Q: What does rev-vdW-DF2//r2SCAN+rVV10 give for the reaction Mg* + 2 CF3COOH(g) → Mg vacancy holding 2 H + Mg(CF3COO)2(g) at a top Mg atom (originally bonded to 5 O) on bare MgO(100) (1.41 nm² cell) (remark: r2SCAN+rVV10 missed its lab check on which materials etch)?
A: The ΔE_overall per atom removed is 0.53 eV.